Computed values

[PBEsol on r2SCAN+rVV10 geometries] Mg impurity replacing Hf at the 180° DW on (100) in the polar o-phase (Pca2_1) of HfO₂, tetragonal pattern reversed, polar layers in register, charge -2, defect at (0, 0, 0) in the non-polar parent cell, one defect per 51 Å² of wall, wall moving with O crossing the cation plane (remark: not checked against measurements): domain-wall motion barrier without the defect, for the same wall area = 0.103 eV
[r2SCAN on r2SCAN+rVV10 geometries] vacancy of O at the head-to-tail 90° domain wall on (011) in polar orthorhombic (Pca21) Hf0.5Zr0.5O2, a twin that exchanges b and c, by the operation (a,c,b), cations ordered in planes that alternate along a, charge 0, defect at (0.25, 0.75, 0.75) of the non-polar parent's cell, 3-fold O site, one defect per 75 Å² of wall, wall moving with oxygen staying in its cation tetrahedron (remark: not checked against measurements): domain-wall motion barrier without the defect, for the same wall area = 0.054 eV